Crystal	Space group	Method	Result
HgGe₄I₈	C2/m, monoclinic	r²SCAN+rVV10	cell volume per atom 41.6 Å^3/atom
SnAu₂BaSe₃S	P1, triclinic	r²SCAN+rVV10	number of electrons in occupied 5p states per Ba atom 6.0; VBM-referenced center of mass of the occupied Ba 5p partial DOS -13.52 eV; number of electrons in occupied 5d states per Au atom 9.6; VBM-referenced center of mass of the occupied Au 5d partial DOS -3.54 eV; number of electrons in occupied 5s states per Sn atom 1.3; VBM-referenced center of mass of the occupied Sn 5s partial DOS -8.82 eV